Task: estimate the LDA result for silver incorporated on the ruthenium sublattice (site 2 of 3) in Ru5Rh2Al7 (P2/m) (1 in 10) (remark: doubtful: it includes the strain energy of another functional's geometry).
Answer: ΔE_sub 0.39 eV

Task: estimate the PBEsol result for mercury incorporated on the gallium sublattice (next to 3 N and 1 P) in Ga3Al5N4P4 (Pm) (1 in 6).
Answer: theoretical E_gap (HOMO-LUMO) 0.000 eV

Task: estimate the PET-MAD-S 1.6 (machine-learned potential) result for γ-Ge3N4 (Fd-3m).
Answer: ΔHf -0.08 eV atom⁻¹
In experiments on Ge3N4 (phase not stated), the formation enthalpy is -68.2 kJ/mol, or -0.101 eV/atom (298 K).

Q: What does v2-sregTM give for the (110) VTc surface (Pm-3m) (8.5 Å film)?
A: The DOS within ~0.2 eV of EF is 0.875 states/eV per atom.

Q: What does mBEEF give for Hf4O2N3 (Cm) (remark: doubtful: it includes the strain energy of another functional's geometry)?
A: The energy of mixing ΔE_mix (reference states: Hf4O5 and Hf4N5, both in space group I4/m) is -138.9 meV atom⁻¹.

Q: What does PBEsol give for ErCoSi2 (Cmcm)?
A: The magnetization M is 0.66 μ_B/atom.

Task: estimate the DD-r²SCANH result for Zn7S4Se3 (Cm).
Answer: theoretical largest spacing between adjacent energy levels near the Fermi level 3.079 eV and theoretical E_gap (HOMO-LUMO) 3.079 eV

Task: estimate the LDA result for a neutral selenium monovacancy (site 1 of 3) in ZnGaAlSe3Te (P1) (35-atom cell, from the pure elements) (remark: doubtful: it includes the strain energy of another functional's geometry).
Answer: E_f 3.02 eV